compound; symmetry; case; functional; remark; result
monoclinic ZrO2; P21/c; F on O's site next to Ti on Zr's site, in its lowest form at each charge; HSE06; not checked against measurements; "relaxation volume in charge state +1 with the Fermi level at the valence band maximum -5.0 Å^3; relaxation volume ΔV_rel of the +1 charge state, Fermi energy at the conduction band edge -5.6 Å^3; slope of defect formation energy vs. (001) biaxial tensile strain, charge state +1, Fermi level at VBM 126 meV/%; strain derivative of the defect formation energy under uniaxial tension along [100], charge state +1, Fermi level at the VBM 52 meV/%"
amorphous In-Zn oxide (In:Zn = 2:1); -; In atom (bonded to 6 O at 2.10 to 2.35 Å), defect-free, quenched sample 7; r2SCAN with semicore states; "such values missed their lab check, which had only other elements; a learned potential made the glass"; nuclear quadrupole interaction constant C_Q(¹¹⁵In) -260 MHz
P-4m2 Si3Ge with 0.521% of the Si atoms replaced by P (1.9×10²⁰ cm⁻³); -; ordered alloy, periodic array of neutral dopants, site beside 4 Si, at the undoped r2SCAN lattice, site symmetry -42m, no spin-orbit coupling; TASK on r2SCAN geometries; "not checked against measurements; another form is close in energy, and other methods may prefer it"; "band velocity at the Fermi surface normalized to the undoped band's (corrected for the dopant array's band folding) 1; Fermi-surface spectral weight of the unfolded band 99 %; proportion of the band's wavefunction weight on P sites at E = E_F 0.8 %; projected weight of the undoped band on the atom to be replaced, at the Fermi surface 0.2 %"
clean monoclinic HfO2(-111) slab; -; O atom (bonded to C and Si, and to Hf of the surface) of intact adsorbed SiMe3(OMe), coverage 0.76 per nm²; HSE06 ΔSCF on r2SCAN+rVV10 geometries; its lab check passed, but had no case like this; "O 1s core ionization energy (relative to the vacuum level of the surface with no adsorbate, calibrated using one experimental peak) 538.27 eV; binding energy offset of the oxygen 1s photoemission peak from the substrate's own peak 2.78 eV"
amorphous indium gallium zinc oxide with an atomic ratio of In:Ga:Zn = 4:1:1; -; "O atom (bonded to 4 In; to 3 In without the defect; 3.18 Å from the defect) at an O vacancy (charge 0; the missing O was bonded to 4 In; nearest metals In at 1.9 Å, In at 2.2 Å, In at 2.3 Å, In at 2.7 Å and In at 3.9 Å)"; LAK on r2SCAN geometries; "such values missed their lab check; a learned potential made the glass"; ¹⁷O NMR quadrupolar coupling parameter C_Q 2.69 MHz
gaseous Rh(OAc)2; -; name: bis(acetato)rhodium; G0W0@ωB97X-D3(BJ)//ωB97X-D3(BJ); not checked against measurements; "binding energy of occupied level 7, counted from the highest, with levels of like energy grouped 11.9 eV; binding energy of occupied level 8, counted from the highest, with levels of like energy grouped 12.2 eV; binding energy of occupied level 9, counted from the highest, with levels of like energy grouped 12.7 eV; binding energy of occupied level 10, counted from the highest, with levels of like energy grouped 13.0 eV; binding energy of occupied level 11, counted from the highest, with levels of like energy grouped 14.2 eV; binding energy of occupied level 12, counted from the highest, with levels of like energy grouped 14.7 eV"
O interstitial near the Si4O5N2–Si(001) interface; -; 2.7 Å into the amorphous Si4O5N2 from interface 1, bonded to 1 N + 1 Si at charge 0, bonded to 2 Si at charge -2, Fermi level at the VBM of Si, against O2 molecules; HISS; "one site in one model; not converged with the cell's size; not checked against measurements"; formation energy of the defect with charge q = -1 0.69 eV
InSb (F-43m) with N on 1.56% of the Sb sites (2.3×10²⁰ cm⁻³); -; periodic array of neutral dopants, at the undoped r2SCAN+rVV10 lattice, no spin-orbit coupling; r2SCAN; "the same calculation in HSE06 missed its lab check; the doped cell's gap is inverted; the doped cell is a semimetal"; calculated doping-induced band gap change between the host-like band edges -0.377 eV
gas-phase protolysis MoCp2Cl2 + N2H4 → Mo(NH2NH)CpCl2 + CpH; -; -; PBE0-D3(BJ)//ωB97X-D3(BJ); the same calculation in ωB97M-V missed its lab check on transition metals' reaction enthalpies; molar reaction enthalpy Δ_rH at T = 298 K 20.7 kJ mol⁻¹
reaction Al(N(CH3)2)3* → Al(N(CH3)2)2* + N(CH3)2* on Al-terminated θ-CuAl2(001) precovered with 21.9 Cu per nm²; -; 1.83 nm² cell; harmonic transition-state theory on r2SCAN+rVV10//rev-vdW-DF2; "the same calculation in rev-vdW-DF2 missed its lab check on clean surfaces' barriers; the surface itself rearranges; the layer has a lower arrangement that the search missed; the layer rearranges into a lower form than its reference; the layer is metastable; may be too fast, as any rise to the separated fragments isn't counted"; "log10 k_fwd (s⁻¹) at 200 °C 6.0; log10 k_fwd (s⁻¹) at 300 °C 7.2; log10 k_fwd (s⁻¹) at 400 °C 8.1"
the reaction SiH2Cl2* → SiH2Cl* + Cl* on Co/Si-terminated CoSi(100) precovered with 2.6 acac per nm²; -; 1.56 nm² cell, acac: acetylacetonate; harmonic transition-state theory on optB88-vdW//rev-vdW-DF2; "the same calculation in rev-vdW-DF2 missed its lab check on clean surfaces' barriers; the barrier may be too low, as DFT didn't follow the whole path"; "log₁₀(k_−1/s⁻¹), reverse step, per site with θ = 1 for each reacting adsorbate, T = 300 °C 0.3; log10 of the unblocked reaction probability per gas-surface encounter at 300 °C (no blocking by the layer) -8.6"
elementary step SiH4(ads) + Br(ads) → SiH3(ads) + HBr(ads) on Si-terminated Mo3Si(110) at a precoverage of 7.4 Br nm⁻²; -; 1.35 nm² cell; harmonic transition-state theory on RPBE//rev-vdW-DF2; "the layer rearranges into a higher form than its reference, and a lower one may exist; an adsorbed state may be short-lived; the barrier may be too high, as the path starts above the reactants' lowest state; only an estimate, as no saddle converged"; log₁₀(k_−1/s⁻¹), reverse step, per site with θ = 1 for each reacting adsorbate, T = 300 °C -18.3